| Compound | Functional | Remark | VBM of SnSb2Te4 relative to KErTe2 [eV] | CBM of SnSb2Te4 relative to KErTe2 [eV] |
|---|---|---|---|---|
| SnSb2Te4(0001) on KErTe2(0001) | r2SCAN+rVV10 with HSE06 band edges | 4f levels left out | -0.58 | -2.00 |